Calculated properties

crystal	space group	system	expt.	theory	remark	specific surface energy [J/m^2]
rhombohedral potassium yttrium tetrafluoride (KYF4)	R-3m	(11-20)-oriented surface, 7.9 Å thick film	-	PBEsol	-	0.40
Zr3C2N	P-31m	(10-10) surface, 4.9 Å film	-	PBEsol	-	2.95
tetragonal tricopper silicide (Cu3Si)	I4/mmm	(100)-oriented surface, 5.4 Å thick film	-	PBEsol	-	1.70
rock-salt indium(II) selenide(110) surface	-	8.4 Å thick film	-	r2SCAN	doubtful: it includes the strain energy of another functional's geometry	0.24
α-quartz SiO2	P3121	(0001) surface, 12.7 Å film	SiO2 (quartz, P3121): mean surface energy = 0.78 J/m² (powder)	PBEsol	-	2.35
orthorhombic ditantalum pentoxide (Ta2O5)	Cmmm	(010)-oriented surface, 13.0 Å thick film	-	PBEsol	-	0.75
orthorhombic ordered W0.75Mo0.25Si2(010) surface	Cmmm	7.9 Å thick film	-	LDA	doubtful: it includes the strain energy of another functional's geometry	2.69
monoclinic Mo2CoS4(001) surface	C2/m	16.1 Å thick film	-	MACE-MPA-0 (machine-learned potential)	-	1.70
chalcopyrite zinc germanium diarsenide(110) surface	-	6.1 Å thick film	-	PBE	-	0.59
monoclinic zinc tin trioxide (ZnSnO3)	C2/m	(001)-oriented surface, 5.9 Å thick film	-	PBE	-	0.63
tetragonal RuNiSi4(101) surface	P4/mmm	6.4 Å thick film	-	r2SCAN	doubtful: it includes the strain energy of another functional's geometry	1.20
HgLi3	Fm-3m	(110) surface, 4.6 Å film	-	PET-OMAD-S (machine-learned potential)	-	0.55
Rb2PdC2	P-3m1	(11-20) surface, 8.0 Å film	-	r2SCAN	-	0.38
CuZnAl4	I422	(100) surface, 9.1 Å film	-	PBEsol	-	1.22
orthorhombic V2RuCoGe2(100) surface	Pmn21	7.6 Å thick film	-	PBEsol	-	2.05
hexagonal Li2MgPb(0001) surface	P63/mmc	8.6 Å thick film	-	RPBE	-	0.21